Formula & Case & Functional & Remark & Hf 4f7/2 BE (vs. E$_{vac}$ of the adsorbate-free surface, one-point calibration to experiment) [eV] \\
\hline
hydroxylated m-HfO$_2$(001) at a bridging OH coverage of 7.6 nm⁻² & surface Hf atom (bonded to 6 O, and to Cl of the adsorbate; 1.2 Å below the adsorbate-free surface's top heavy atom) beside intact adsorbed Cl2, θ = 0.95 nm⁻² & HSE06 ΔSCF on r²SCAN+rVV10 geometries & its lab check passed, but had no case like this; its calibration, in a metal, may not carry over; less sure for a transition metal in a compound & 21.45 \\